## As vacancy near where Al$_2$O$_3$ meets the cation-terminated (001) face of In$_{0.5}$Ga$_{0.5}$As, 4.9 Å into the In0.5Ga0.5As from interface 1, the upper cation-terminated (001) face of In0.5Ga0.5As against Al2O3, at a site bonded to 2 Ga + 2 In, Fermi level at the VBM of In0.5Ga0.5As, against grey As
DFT (r2SCAN) results
remark: one site in one model; not converged with the cell's size; not checked against measurements
defect formation energy in charge state +3: 3.34 eV
defect formation energy in charge state +2: 3.09 eV

## amorphous SiC:H with a hydrogen content of 42 at.% (simulation cell Si$_{40}$C$_{44}$H$_{60}$), reaction Si-Si + H2S → Si-SH + H-Si of one molecule with one Si-Si bond, at one 2.31 Å bond picked as typical, with the attacked Si bonded to 1 H, 2 C and 1 Si, and the leaving Si to 2 C and 2 Si at angles of 103°, 113° and 114° to the bond, at the transition state
r2SCAN+rVV10 results
remark: the glass is a bond-switching model; other bonds change too
net Bader charge of the silicon atom under attack: 2.61 e
Bader charge on the leaving Si atom: 1.65 e
Bader charge of the sulfur from the molecule: -0.36 e
Bader effective charge of the H atom that undergoes transfer: -0.66 e

## a-InGaZnO (In:Ga:Zn = 5:1:3), In atom (neighbours O at 2.10, 2.12, 2.20 and 2.22 Å; H at 1.83 Å; nearest metal In at 3.04 Å; 1.83 Å from the defect) at an O vacancy with one H 2.5 Å away (charge -1; as H on metal; the missing O was bonded to 3 In and 1 Zn; the metals nearest to the vacant site are In at 1.6 Å, In at 1.8 Å, Zn at 2.7 Å, In at 2.7 Å and In at 3.3 Å)
LAK ΔSCF on r2SCAN geometries results
remark: not checked against measurements; a learned potential made the glass; metals trap two of the electrons, and in HSE06 such forms are almost never as stable as charge +1; without the cell's charged background, about 0.2 eV higher per unit of positive charge
XPS chemical shift ΔE$_b$ of the In 3d level relative to its mean in the defect-free film: -0.39 eV

## cubic Ta (#229), randomly distributed Ga_Ta substitutional defects, 3.0 per 100 lattice sites
DFT (PBEsol) results
minimum Ga–Ga nearest-neighbor distance: 2.94 Å
d$_{min}$(Ga–Ta): 2.81 Å
minimum Ta–Ta nearest-neighbor distance: 2.78 Å